1. low quartz (silicon dioxide), Te_O, M_tot = 1 μ_B at q = +1, M_tot = 0 μ_B at q = 0: DD-r2SCAN (remark: such values missed their lab check) lattice relaxation energy in charge state +1, starting from the relaxed structure of charge state 0 0.97 eV, Huang-Rhys parameter for charge state +1, from the relaxed geometry of charge state 0 21, effective mode energy in charge state +1, one-dimensional +1/0 configuration coordinate 35 meV, lattice relaxation energy in charge state 0, starting from the relaxed structure of charge state +1 0.99 eV, Huang-Rhys parameter for charge state 0, from the relaxed geometry of charge state +1 21, effective mode energy in charge state 0, one-dimensional +1/0 configuration coordinate 36 meV
2. baddeleyite-type hafnium dioxide, Sc_Hf, M_tot = 1 μ_B at q = 0, M_tot = 0 μ_B at q = -1: DFT-HSE06 (remark: the same atoms are lower as another defect; from an extrapolated curve; such values missed their lab check) lattice relaxation energy in charge state 0, starting from the relaxed structure of charge state -1 1.03 eV, Huang-Rhys parameter for charge state 0, from the relaxed geometry of charge state -1 30
3. elemental silicon-I, Hf_i, M_tot = 3 μ_B at q = +1, M_tot = 2 μ_B at q = 0: DFT-r2SCAN (remark: the spin is unsure; such values missed their lab check) lattice relaxation energy in charge state +1, starting from the relaxed structure of charge state 0 0.05 eV, Huang-Rhys parameter for charge state +1, from the relaxed geometry of charge state 0 1.7, effective mode energy in charge state +1, one-dimensional +1/0 configuration coordinate 28 meV, lattice relaxation energy in charge state 0, starting from the relaxed structure of charge state +1 0.04 eV, Huang-Rhys parameter for charge state 0, from the relaxed geometry of charge state +1 1.6, effective mode energy in charge state 0, one-dimensional +1/0 configuration coordinate 27 meV
4. diamond-cubic germanium (Fd-3m, #227), N_Ge, spin-polarized, total moment 1 μB at charge state 0 and 0 μB at charge state -1, not the lowest-energy structure but a metastable one at charge state 0: DD-r2SCAN (remark: from an extrapolated curve; such values missed their lab check) lattice relaxation energy in charge state 0, starting from the relaxed structure of charge state -1 0.35 eV, Huang-Rhys parameter for charge state 0, from the relaxed geometry of charge state -1 22
5. beta-trisilicon tetranitride (P6_3/m, #176), O_i, M_tot = 0 μ_B at q = 0, M_tot = 1 μ_B at q = -1: DD-r2SCAN (remark: a lower electronic state was found; one charge is never the lowest (negative U); such values missed their lab check) lattice relaxation energy in charge state 0, starting from the relaxed structure of charge state -1 2.88 eV, Huang-Rhys parameter for charge state 0, from the relaxed geometry of charge state -1 30, effective mode energy in charge state 0, one-dimensional 0/-1 configuration coordinate 94 meV, lattice relaxation energy in charge state -1, starting from the relaxed structure of charge state 0 4.03 eV, Huang-Rhys parameter for charge state -1, from the relaxed geometry of charge state 0 72, effective mode energy in charge state -1, one-dimensional 0/-1 configuration coordinate 55 meV
6. 4H-carborundum, Mo_i, M_tot = 1 μ_B at q = +1, M_tot = 0 μ_B at q = 0: DFT-r2SCAN (remark: such values missed their lab check) lattice relaxation energy in charge state +1, starting from the relaxed structure of charge state 0 0.39 eV, Huang-Rhys parameter for charge state +1, from the relaxed geometry of charge state 0 7.6, effective mode energy in charge state +1, one-dimensional +1/0 configuration coordinate 43 meV, lattice relaxation energy in charge state 0, starting from the relaxed structure of charge state +1 0.36 eV, Huang-Rhys parameter for charge state 0, from the relaxed geometry of charge state +1 6.5, effective mode energy in charge state 0, one-dimensional +1/0 configuration coordinate 46 meV
7. hafnium zirconate (HfZrO4) (Pc, #7), Va_Zr, spin-polarized, total moment 0 μB at charge state -2 and 1 μB at charge state -3, not the lowest-energy structure but a metastable one at charge state -2: DD-r2SCAN (remark: a lower electronic state was found; one charge is never the lowest (negative U); such values missed their lab check) lattice relaxation energy in charge state -2, starting from the relaxed structure of charge state -3 2.44 eV, Huang-Rhys parameter for charge state -2, from the relaxed geometry of charge state -3 44, effective mode energy in charge state -2, one-dimensional -2/-3 configuration coordinate 53 meV, effective mode energy in charge state -3, one-dimensional -2/-3 configuration coordinate 30 meV
8. wurtzite gallium(III) nitride, Li_Ga, M_tot = 1 μ_B at q = -1, M_tot = 0 μ_B at q = -2: DD-r2SCAN (remark: such values missed their lab check) lattice relaxation energy in charge state -1, starting from the relaxed structure of charge state -2 0.66 eV, Huang-Rhys parameter for charge state -1, from the relaxed geometry of charge state -2 15, effective mode energy in charge state -1, one-dimensional -1/-2 configuration coordinate 37 meV, lattice relaxation energy in charge state -2, starting from the relaxed structure of charge state -1 0.83 eV, Huang-Rhys parameter for charge state -2, from the relaxed geometry of charge state -1 17, effective mode energy in charge state -2, one-dimensional -1/-2 configuration coordinate 45 meV
9. indium gallium zinc oxide (InGaZnO4) (P2/m, #10), P_O, ordered cations, at the O site with nearest neighbours 3 In + 1 Zn (d_avg = 2.12 Å), spin moment 1 μB in the +6 charge state and 0 μB in the +5 charge state: DD-r2SCAN (remark: it has rearranged away from the named sites; one charge is never the lowest (negative U); an unsure charge correction; such values missed their lab check) lattice relaxation energy in charge state +6, starting from the relaxed structure of charge state +5 1.06 eV, Huang-Rhys parameter for charge state +6, from the relaxed geometry of charge state +5 42, effective mode energy in charge state +6, one-dimensional +6/+5 configuration coordinate 21 meV, lattice relaxation energy in charge state +5, starting from the relaxed structure of charge state +6 1.06 eV, Huang-Rhys parameter for charge state +5, from the relaxed geometry of charge state +6 43, effective mode energy in charge state +5, one-dimensional +6/+5 configuration coordinate 21 meV
10. HfSiO4 (I41/amd), vacancy of Si, net spin 2 μB at charge 0 and 1 μB at charge -1: HISS (remark: the same atoms are lower as another defect; such values missed their lab check) lattice relaxation energy in charge state 0, starting from the relaxed structure of charge state -1 1.53 eV, Huang-Rhys parameter for charge state 0, from the relaxed geometry of charge state -1 45, effective mode energy in charge state 0, one-dimensional 0/-1 configuration coordinate 29 meV, lattice relaxation energy in charge state -1, starting from the relaxed structure of charge state 0 1.77 eV, Huang-Rhys parameter for charge state -1, from the relaxed geometry of charge state 0 44, effective mode energy in charge state -1, one-dimensional 0/-1 configuration coordinate 36 meV
11. alpha-aluminium oxide (R-3c, #167), Hf_Al, M_tot = 1 μ_B at q = 0, M_tot = 0 μ_B at q = -1: HISS (remark: a lower electronic state was found; such values missed their lab check) lattice relaxation energy in charge state 0, starting from the relaxed structure of charge state -1 2.59 eV, lattice relaxation energy in charge state -1, starting from the relaxed structure of charge state 0 2.13 eV
12. monoclinic zirconium oxide (P2_1/c, #14), H_i, spin-polarized, total moment 1 μB at charge state 0 and 0 μB at charge state -1, not the lowest-energy structure but a metastable one at charge state -1: DFT-HSE06 (remark: one charge is never the lowest (negative U); a lower electronic state was found; such values missed their lab check) lattice relaxation energy in charge state 0, starting from the relaxed structure of charge state -1 0.67 eV, Huang-Rhys parameter for charge state 0, from the relaxed geometry of charge state -1 14, effective mode energy in charge state 0, one-dimensional 0/-1 configuration coordinate 37 meV, lattice relaxation energy in charge state -1, starting from the relaxed structure of charge state 0 0.46 eV, Huang-Rhys parameter for charge state -1, from the relaxed geometry of charge state 0 8.8, effective mode energy in charge state -1, one-dimensional 0/-1 configuration coordinate 34 meV